DFT results

## CoNiAl [F-43m]
LAK results
net magnetization: 0.77 Bohr magnetons per atom

## ScCrGa2 [P4/mmm]
PBEsol results
remark: not the ground state
net magnetization: 0.71 Bohr magnetons per atom

## Ag2CdVF8 [I-4]
PBE+U results
net magnetization: 0.08 Bohr magnetons per atom

## beta-cesium trichlorochromate(II)
PBE results
remark: not the ground state
net magnetization: 0.80 Bohr magnetons per atom

## VOBrI, freestanding sheet, cell parameters taken from NbOBrI
HSE06 results
net magnetization: 0.25 Bohr magnetons per atom

## Ba2Mn2Sb2O [P6_3/mmc]
PBE results
remark: not the ground state
net magnetization: 1.37 Bohr magnetons per atom

## B2 CoFe [Pm-3m]
LDA results
net magnetization: 2.16 Bohr magnetons per atom
expt.: saturation moment per atom = 2.35 μB (CuZn type, 0 K, ordered state)

## CoNiO2 [R-3m]
PBE+U results
net magnetization: 0.25 Bohr magnetons per atom

## Fe3Pt2 [I4/mmm]
PBEsol results
net magnetization: 1.71 Bohr magnetons per atom

## PtPdNi2 [Cm], spins antiparallel between neighbouring (100) planes
LDA results
net magnetization: 0.00 Bohr magnetons per atom

## FePtPdNi [P2/m], ε_[100] = +4.5%, uniaxial
PBEsol results
net magnetization: 1.10 Bohr magnetons per atom

## EuMnGaAl2 [Pnma]
PBE+U results
net magnetization: 0.94 Bohr magnetons per atom

## AgFe11O17 [Cm]
PBE+U results
net magnetization: 0.17 Bohr magnetons per atom

## Sr2TiCoO6 [P4/mmm]
TPSS results
net magnetization: 0.12 Bohr magnetons per atom

## CuMnP [P4/nmm], ε_[100] = +1.2%, uniaxial
WC results
net magnetization: 0.00 Bohr magnetons per atom

## Ba2NiTeO6 [R-3m]
PBE+U results
net magnetization: 0.00 Bohr magnetons per atom

## WTi3O8 [C2/m], +2% equibiaxial strain in (001), other strain components zero
LDA results
net magnetization: 0.00 Bohr magnetons per atom

## TaNbCo4 [P-6m2]
PBEsol results
remark: doubtful
net magnetization: 0.11 Bohr magnetons per atom

## ordered MnSe0.25Te0.75 [P4mm], under biaxial strain of +1% in the (001) plane
rev-vdW-DF2 results
net magnetization: 0.00 Bohr magnetons per atom

## neodymium copper oxide (Nd2CuO4) [I4/mmm]
LDA results
net magnetization: 0.80 Bohr magnetons per atom

## mariinskite (beryllium chromite)
r2SCAN results
net magnetization: 0.86 Bohr magnetons per atom

## FeWS3Se [P3m1]
LDA results
net magnetization: 0.27 Bohr magnetons per atom

## FeMn3Te4 [C2/m]
PBE results
net magnetization: 0.14 Bohr magnetons per atom

## Fe2CoNi [P4/mmm]
WC results
net magnetization: 1.97 Bohr magnetons per atom